We ran r²SCAN+rVV10 on CoLa₄ (No. 141) and found that its V/N is 32 Å³/atom. We ran r2SCAN meta-GGA on Zr₂₁S₈ (No. 87) and found that its width of the photon-energy range with indefinite permittivity is 0.00 eV, its CIELAB chroma is 3, its CIELAB L* is 76, its CIE a* is 1, its b* value is 3 and its minimum plasma energy over polarizations is 1.26 eV.